First-principles data

Within DFT-r2SCAN, a neutral H interstitial in La2NiPtO6 (C2/m) (30-atom cell, from the pure elements) (remark: not the ground state) is found to have a defect formation energy of 1.23 eV.
Within SevenNet-l3i5 (machine-learned potential), a neutral O-site vacancy (V_O) (4-fold site) in Li2 O3 Si1 (Cmc2₁, orthorhombic) (36 atoms per supercell, pure elements as reference) is found to have a defect formation energy of 5.96 eV.
A neutral Pd vacancy in YPtPdIn (P63mc) (32-atom cell, from the pure elements) was studied in PET-MAD-S 1.6 (machine-learned potential), where its defect formation energy equals 1.41 eV.
Within DFT-PBEsol, a neutral Ge self-interstitial (Geᵢ) in Ge13 Sn1 (Imm2, orthorhombic) (supercell of 28 atoms, under tin-rich conditions) is found to have a defect formation energy of 2.94 eV.